Simulation summary

[r2SCAN+D3(BJ)] VMoSSe3 in P3m1, on the lattice of NbMoSSe3: average nearest-neighbor distance ⟨dNN⟩ = 2.483 Å, average of the 6 shortest interatomic distances from the V site = 2.493 Å
[r²SCAN] Cd4PbS5 in R3m, on the lattice of Cd4HgS5: average nearest-neighbor distance ⟨dNN⟩ = 2.524 Å, average of the 4 shortest interatomic distances from the Pb site = 2.777 Å
[r²SCAN] cubic Ag3SbO4 in P-43n, +2% axial strain along [110] at fixed cross-section: average nearest-neighbor distance ⟨dNN⟩ = 2.059 Å, minimum first-shell coordination distance d_min of Sb = 1.895 Å, d_max from Sb to its first coordination shell = 1.904 Å
[r²SCAN] Ag3Cu in P63/mmc, on the lattice of Pt3Cu: average nearest-neighbor distance ⟨dNN⟩ = 2.686 Å, average of the 12 shortest interatomic distances from the Ag site = 2.738 Å
[r2SCAN+D3(BJ)] monoclinic InAlGa2TeSe3 in Cm, +1.6% biaxial strain parallel to (100), zero out-of-plane strain: average nearest-neighbor distance ⟨dNN⟩ = 2.534 Å, minimum first-shell coordination distance d_min of In = 2.587 Å, d_max from In to its first coordination shell = 2.773 Å
[r²SCAN] rhombohedral In4BP5 in R3m, lattice fixed to that of Ga4BP5: average nearest-neighbor distance ⟨dNN⟩ = 2.225 Å, average of the 4 shortest interatomic distances from the In site = 2.346 Å
[r²SCAN] trigonal SnGeSi4 in P3m1, +1.6% axial strain along [0001] at fixed cross-section: average nearest-neighbor distance ⟨dNN⟩ = 2.428 Å, minimum first-shell coordination distance d_min of Si = 2.367 Å, d_max from Si to its first coordination shell = 2.631 Å
[HSE06] CdZn4S5 in R3m, +3.6% shear strain between [0001] and [11-20]: average nearest-neighbor distance ⟨dNN⟩ = 2.363 Å, minimum first-shell coordination distance d_min of Zn = 2.343 Å, d_max from Zn to its first coordination shell = 2.383 Å
[r²SCAN] monoclinic BaYBS4 in C2/m, lattice fixed to that of BaBiBS4: average nearest-neighbor distance ⟨dNN⟩ = 2.261 Å, average of the 3 shortest interatomic distances from the Y site = 2.772 Å
[r²SCAN] tetragonal ordered AgBr0.2I0.8 in I4/mmm, +2% biaxial strain parallel to (110), zero out-of-plane strain: average nearest-neighbor distance ⟨dNN⟩ = 2.978 Å, minimum first-shell coordination distance d_min of Br = 2.913 Å, d_max from Br to its first coordination shell = 3.102 Å
[PBEsol] rhombohedral Sn4CdSTe4 in R3m, lattice fixed to that of Pb4CdSTe4: average nearest-neighbor distance ⟨dNN⟩ = 3.085 Å, average of the 6 shortest interatomic distances from the Sn site = 3.137 Å
[r²SCAN] ZrSc7Bi4 in I-42m, on the lattice of ZrSc7Sb4: average nearest-neighbor distance ⟨dNN⟩ = 2.957 Å, average of the 9 shortest interatomic distances from the Bi site = 3.030 Å